- Ca2MgTeSe2 [Immm], (130) surface: r2SCAN+rVV10 surface energy 0.5 J/m²
- Hf5P10Pa2U2 (010) surface [P-1, triclinic]: DFT (r2SCAN) surface energy 1.3 J/m²